DFT results

When monoclinic C10H8I2N2Pt [C2/c] is calculated with HSE03, the theoretical smallest direct gap is 2.306 eV.
When monoclinic BaAu2SiS3Se [C2] (C2 ordering, 50% unlike pairs) is calculated with BEEF-vdW (remark: doubtful: it includes the strain energy of another functional's geometry), the energy relative to the P1 order with 50% unlike pairs is -0.523 meV/atom.
We ran DFT (PBEsol) on A15 V3Ga [Pm-3n] and found that its density of states within about 0.2 eV of the Fermi level is 1.841 states/eV per atom and its spin polarisation near the Fermi level is -0.86 %.
When cubic RbPbRhF6 [F-43m] is calculated with DFT (PBEsol), the electron effective mass is 0.75 electron masses.
We ran DFT (PBEsol) on MnPt4Zn [P4/mmm] (remark: not the ground state) and found that its density is 17.36 g/cm³, its mean distance to the nearest neighbour is 2.646 Å, its lattice constant a is 2.776 Å, its lattice constant c is 11.18 Å and its mean distance from the Mn site to its 12 nearest neighbours is 2.692 Å.
When tetragonal MnPt9Au2 [P4/mmm] (under biaxial strain of +1.5% in the (100) plane) is calculated with MACE-MPA-0 (machine-learned potential), the volume is 15.9 Å³ per atom.
When AgAlSTe [P1] (P1 order with 58% unlike pairs) is calculated with DFT (r2SCAN), the formation energy is -0.64 eV per atom.
When cubic neptunium antimonide [Fm-3m] is calculated with hybrid DFT (HSE06), the theoretical band gap is 0.00 eV.
When tetragonal Ti2Ag [I4/mmm] ([100] axis strained by +1.5%, remaining dimensions unchanged) is calculated with MN12-L, the density of states within about 0.2 eV of the Fermi level is 0.581 states/eV per atom and the mean Fermi velocity is 3.721 10⁵ m/s.
We ran MACE-MPA-0 (machine-learned potential) on rhombohedral Cd2Zn5Se7 [R3m] and found that its lowest optical phonon at the zone centre (negative if imaginary) is 21.94 cm⁻¹.
When tetragonal Pb4GeTe5 [I4] is calculated with DFT (PBEsol), the volume is 32.0 Å³ per atom.
When trigonal Hf4TaS9Te [P3m1] is calculated with HSE06+D3(BJ), the theoretical band gap is 0.00 eV.
When AlB2-type chromium diboride (under biaxial strain of +3% in the (0001) plane) is calculated with PBEsol+SOC, the magnetic moment is 0.09 μB per atom.
We ran DFT (r2SCAN) on K2NiCl5 [I4mm] and found that its bulk modulus is 16 GPa.
We ran optPBE-vdW on γ-Ba4Ta2O9 [P63/m] (under an applied pressure of 4 GPa) and found that its theoretical band gap is 4.14 eV.
We ran PET-OMat-S (machine-learned potential) on tetragonal MnRu5Si4 [P4/mmm] (remark: not the ground state; without LO-TO splitting) and found that its highest zone-center phonon is 455 cm⁻¹.
We ran N12 on SrPdCu4 [P-6m2] (-1.5% biaxial strain in the (0001) plane) and found that its volume is 15.9 Å³ per atom.
We ran DFT (PBEsol) on monoclinic Ag2B2SSe3 [C2] (C2 ordering, 33% unlike pairs) and found that its formation energy is -0.12 eV per atom.
When monoclinic Ni3Al5 [C2/m] ((001) plane strained biaxially by +3%, remaining dimensions unchanged) is calculated with DFT (PBEsol), the density of states within about 0.2 eV of the Fermi level is 0.336 states/eV per atom, the energy relative to the unstrained cell is 16.13 meV/atom and the mean in-plane stress, positive in tension is 6.221 GPa.
We ran DFT (r2SCAN) on rhombohedral Mn6Te5S [R32] (remark: not the ground state; doubtful: it relaxed to a cell whose proportions differ from the given one's by over 8%) and found that its formation energy is -0.52 eV per atom.
When monoclinic IrSnSe4 [P2/m] is calculated with rVV10, the volume is 23.4 Å³ per atom.
When rhombohedral Sc4Pt2PdNi [R-3m] (under an applied pressure of 12 GPa) is calculated with DFT (r2SCAN), the theoretical band gap is 0.00 eV.
We ran DFT (LDA) on tetragonal MgZnSiAl2 [I4mm] ([110] axis strained uniaxially by +3%) and found that its reflectance at 589 nm is 67.63 %, its refractive index at 589 nm is 5.516, its extinction coefficient at 589 nm is 5.069, its refractive index at 193 nm is 0.298 and its extinction coefficient at 193 nm is 2.155.
We ran PBEsol+SOC on tetragonal UFeAs2 [P4/nmm] ([100] axis strained uniaxially by +1%) and found that its magnetic moment is 0.03 μB per atom.